Simulation summary

Calculations on CdZn5S6 (Cm) (+2.4% biaxial strain in the (100) plane, other dimensions held) with PET-OMat-S (machine-learned potential) yield an energy difference ΔE with respect to the unstrained lattice of 10.97 meV/atom and an average in-plane stress (tensile positive) of 3.294 GPa.